copper indium oxide (CuInO2) (space group P4mm)
functional: SCAN
density of electronic states g(E) within roughly 0.2 eV on either side of the Fermi level: 0.320 states/eV per atom
mean Fermi velocity ⟨vF⟩: 5.420 10⁵ m/s